We ran r2SCANh on Mg2Cd2ZnHg3Te8 (Cm, monoclinic) (remark: doubtful: it includes the strain energy of another functional's geometry) and found that its enthalpy of mixing ΔH_mix from the Pmm2 end members MgCdHg2Te4 and MgCdZn2Te4 is 1.395 meV per atom.